{"compound": "MgZn₂As₂", "space_group": "P3̄m1, no. 164", "system": "(101̄1) surface", "method": "r2SCAN+rVV10", "surface energy γ [J/m^2]": 0.62}
{"compound": "K₂Na₂BeP₂", "space_group": "C2/m, no. 12", "system": "temperature: 300", "method": "r2SCAN", "lattice thermal conductivity along the most conductive direction at 300 K (BTE, r2SCAN) [W/m-K]": 2.22, "mean κ_lat at 300 K with no phonon–isotope scattering (r2SCAN phonon BTE) [W/m-K]": 1.90, "four-phonon scattering rate of heat-carrying phonons normalized to their total rate at 300 K (Boltzmann equation, r2SCAN functional) [%]": 10.0, "Λ_50 at 300 K (phonon BTE, r2SCAN) [nm]": 18.8, "BTE-calculated LTC along the a axis at 300 K using r2SCAN [W/m-K]": 1.59, "κ_ph(300 K) parallel to b from the Peierls–Boltzmann equation at the r²SCAN level [W/m-K]": 2.22}